First-principles data

| compound | space group | system | functional | remark | result |
|---|---|---|---|---|---|
| monoclinic gadolinium pyrosilicate | P2₁/c | for T = 300 K | r²SCAN | - | cubic anharmonic force as a percentage of the harmonic force at classical thermal displacements 14; 100 × τ_4ph⁻¹/τ_total⁻¹ for heat-carrying modes 10; percent of lattice heat conduction due to interband phonon tunneling 7 |
| monoclinic AuPS₂ | Pm | - | HSE | - | clamped-ion dielectric permittivity ε(∞) 6.54; refractive index 2.56; refractive index anisotropy (Δn) 0.392; normal-incidence reflectivity from ε∞ 0.192; electronic polarizability αe 13.6 Å³ per formula unit |
| LaMoN3 | R3c | at 300 K | r²SCAN | - | lattice thermal conductivity along the a axis 5.4 W m-1 K-1; κL along b 5.4 W m-1 K-1; κL along c 4.9 W m-1 K-1 |
| rock-salt barium sulfide | Fm3̄m | - | r2SCAN+rVV10 | - | Ba root mean square displacement (1D RMSD) at 0 K 0.039 Å; S root mean square displacement (1D RMSD) at 0 K 0.057 Å |
| monoclinic NaFeGe₂O₆ | C2/c | - | r2SCAN+U | - | Na root mean square displacement (1D RMSD) at 0 K 0.067 Å; Fe root mean square displacement (1D RMSD) at 0 K 0.039 Å; Ge root mean square displacement (1D RMSD) at 0 K 0.035 Å; O root mean square displacement (1D RMSD) at 0 K 0.058 Å |
| monoclinic SrZrGe₂O₇ | C2 | - | r²SCAN | - | phonon cutoff frequency 902 cm⁻¹; zone-center wavenumber νLO of the highest longitudinal mode 884 cm⁻¹; centroid of the phonon DOS 376 cm⁻¹; TD derived from the average phonon frequency 721 K; largest gap in the phonon spectrum 148 cm⁻¹; vibrational zero-point energy 69.9 meV per atom |
| orthorhombic lead chloride iodide | Pnma | 4f7/2 core orbital of lead | HSE | - | BE relative to the VBM 135.48 eV |
| monoclinic dithallium tritelluride | C2/c | - | r2SCAN+SOC | The undoped crystal's own electrons and holes change the coefficient by 10 μV/K or more up to 10¹⁸ per cm³ at 600 K and up to 10¹⁹ at 900 K, and the second set's often at heavier doping and lower temperature too. Those values, of which some even have their sign reversed, hang on the gap, and on giving electrons and holes the same relaxation time. r2SCAN usually makes a gap too narrow. HSE06 gives these bands a gap of 0.68 eV | intrinsic electrical conductivity divided by the relaxation time at 300 K 0.00011 ×10¹⁸ per Ω m s; intrinsic electrical conductivity divided by the relaxation time at 600 K 0.053 ×10¹⁸ per Ω m s; intrinsic electrical conductivity divided by the relaxation time at 900 K 0.58 ×10¹⁸ per Ω m s |
| orthorhombic Y₂TeO₆ | P2₁2₁2₁ | - | r²SCAN | - | single-crystal elastic constant C11 245 GPa; single-crystal elastic constant C12 102 GPa; single-crystal elastic constant C13 106 GPa; single-crystal elastic constant C22 230 GPa; single-crystal elastic constant C23 85.9 GPa; single-crystal elastic constant C33 220 GPa |
| antiperovskite Sr₃GeO | Pnma | - | r2SCAN and r2SCAN+rVV10 | - | static dielectric constant κ 26.1 |
| orthorhombic Ca₃GaAs₃ | Pnma | for T = 600 K | r²SCAN | - | cubic anharmonic force as a percentage of the harmonic force at classical thermal displacements 28; 100 × τ_4ph⁻¹/τ_total⁻¹ for heat-carrying modes 11; percent of lattice heat conduction due to interband phonon tunneling 27 |
| cubic vanadium | Im3̄m | - | r²SCAN | - | average linear coefficient of thermal expansion (CTE) at 1000 K 9.7 ×10⁻⁶ K⁻¹; average linear coefficient of thermal expansion (CTE) at 1300 K 10.0 ×10⁻⁶ K⁻¹ |